Compound & System & Method & Remark & Alloy formation energy referenced to the corresponding ZrSnSe$_4$ and ZrSnS$_4$ sheets [meV per atom] \\
\hline
ZrSnSe3S & sheet & DFT-PBEsol & doubtful: it includes the strain energy of another functional's geometry & 1.894 \\